crystal, symmetry, system, theory, remark, result, experiment
InTeS, #14, -, HSE06 hybrid DFT, -, calculated energy band gap 0.00 eV, -
GeSiO₄, #113, "neutral Si vacancy, 24-atom cell, μi = μi(pure element)", DFT-LDA, doubtful: it includes the strain energy of another functional's geometry, defect formation enthalpy ΔHf 15.12 eV, -
IrSbAs, -, "(001) film, approximately 9 Å thick, indexed in the ordered unit cell, with Bi on the outermost As sites", vdW-DF-cx, -, density of states within about 0.2 eV of the Fermi energy 0.478 states/eV per atom, -
Ba₃Ti₄O₉, #166, "neutral Ti vacancy (site 2 of 2), 32-atom cell, μi = μi(pure element)", DFT (PBEsol), -, defect formation enthalpy ΔHf 1.94 eV, -
Y5Ru2Ga, Fmmm, "Ge substituting for Ga, 1 in 4", PET-MAD-S 1.6 (machine-learned potential), -, substitution energy E_sub -0.63 eV, -
Zn₆Te₅S, #157, -, PET-OMAD-S (machine-learned potential), -, arithmetic mean of the Voigt and Reuss shear moduli 24.02 GPa; modulus of elasticity (Hill average) 62.48 GPa; max. Γ phonon freq. (computed cell) 290.7 cm^-1; ΔH_mix relative to ZnTe (P63mc) and ZnS (P63mc) 19.28 meV atom⁻¹; VRH Poisson's ratio 0.301; polycrystalline longitudinal sound velocity 3.887 km s⁻¹, -
4H-cadmium bromide, -, "sheet, 4-layer slab", r2SCAN+D4, -, average electron effective mass 0.31 m0, -
iron monosilicide, #221, "Au substitutional on Fe, substituted fraction x = 1/16", DFT (PBEsol), -, substitution energy E_sub 4.36 eV, -
indium antimonide-IV(1 1 0), #63, 13.0 Å thick film, r2SCAN+rVV10, -, work function Φ 4.62 eV, "InSb (F-43m): work function = 4.75 eV (single crystal, (110) face, n-type)"
W₂S₃Se, #8, "sheet, thickness 1 layer", r2SCAN+rVV10, -, average electron effective mass 0.36 m0, -
Ta₂VSi₂, #127, "Cr substitutional on vanadium, substituted fraction x = 1/6", BEEF-vdW, doubtful, substitution energy E_sub 0.60 eV, -
BeHg₃S₄, #215, -, HSE06 hybrid DFT, -, calculated energy band gap 1.44 eV, -
Ti₃PtSi₄, #6, "Mo substitutional on Ti (site 3 of 3), substituted fraction x = 1/12", optB88-vdW, doubtful: it includes the strain energy of another functional's geometry, substitution energy E_sub 1.14 eV, -
CdZn₃S₂Se₂, #38, -, PET-OMat-S (machine-learned potential), -, arithmetic mean of the Voigt and Reuss shear moduli 25.45 GPa; modulus of elasticity (Hill average) 66.47 GPa; VRH Poisson's ratio 0.306, -
BaZnAl₂, #166, -, TM, doubtful: it includes the strain energy of another functional's geometry, heat of formation -0.10 eV/atom, -
URuGa, P-62m, "(10-10) surface, 5.8 Å film", MACE-MPA-0 (machine-learned potential), -, surface energy γ 1.58 J/m2, -
zirconium tungstate, #164, "sheet, 2-layer slab", r2SCAN+D3(BJ), -, electron affinity 5.30 eV, -
V₄Rh, #12, -, SevenNet-l3i5 (machine-learned potential), -, mean atomic volume 13.6 Å3/atom, -
Ni₃Si₄(0 0 1), #12, 17.9 Å thick film, HSE06 hybrid DFT, doubtful: it includes the strain energy of another functional's geometry, surface energy γ 1.56 J/m2, -
AgZnGaSe3, P1, -, DFT (PBEsol), -, arithmetic mean of the Voigt and Reuss shear moduli 21.72 GPa; modulus of elasticity (Hill average) 58.28 GPa; VRH Poisson's ratio 0.342; polycrystalline longitudinal sound velocity 4.011 km s⁻¹; isotropic aggregate VS 1.968 km s⁻¹; Debye temperature from elastic constants 229.1 K, -
CsI2Br, Pnma, "(001) surface, 14.5 Å film", DFT (PBEsol), -, E_vac − E_VBM 6.04 eV, -
Ta₄GaB, #124, -, PET-MAD-S 1.6 (machine-learned potential), -, c44 100.4 GPa; VRH Poisson's ratio 0.246; polycrystalline longitudinal sound velocity 4.295 km s⁻¹; isotropic aggregate VS 2.492 km s⁻¹; Debye temperature from elastic constants 332.5 K, -
MgAg₃ZnGa(1 0 0), #11, 14.8 Å thick film, HSE06 hybrid DFT, -, work function Φ 4.07 eV, -
cesium strontium bromide(11-20), #148, 8.1 Å thick film, BLYP, doubtful: it includes the strain energy of another functional's geometry, surface energy γ 0.13 J/m2, -
HfTi₃Ga₂(0 1 0), #26, 8.3 Å thick film, DFT (PBEsol), -, work function Φ 4.27 eV, -
Ti₂Au₂C(10-11), #166, 10.5 Å thick film, HISS, -, work function Φ 3.75 eV, -
B2 thorium monoselenide(1 1 0), -, 15.3 Å thick film, r2SCAN+SOC, -, calculated energy band gap 0.00 eV, "bulk ThSe (Fm-3m): band gap = 0 eV (a metal, no gap)"
Nb₄Mo(1 1 0), #87, 15.4 Å thick film, DFT (PBEsol), -, work function Φ 3.77 eV, -
Nb12CuPb3, Fm-3, -, PET-MAD-S 1.6 (machine-learned potential), -, bulk modulus 132 GPa, -
Fe6Co3PtNi2, P4/mmm, -, DFT (PBEsol), -, density of states within about 0.4 eV of the Fermi energy 0.998 states/eV per atom; spin polarization around the Fermi energy -52.96 %; arithmetic mean of the Voigt and Reuss shear moduli 75.06 GPa; modulus of elasticity (Hill average) 201.4 GPa; c11 308.0 GPa; c12 113.4 GPa, -
HfPtAl, #157, "neutral Pt vacancy (next to 6 Al and 3 Hf), calculated in a cell of 27 atoms", DFT (PBEsol), -, density of states within about 0.4 eV of the Fermi energy 0.459 states/eV per atom, -
ScBi₂SbSe₆, #8, "sheet, thickness 1 layer", HISS, doubtful, E_vac − E_VBM 6.25 eV, -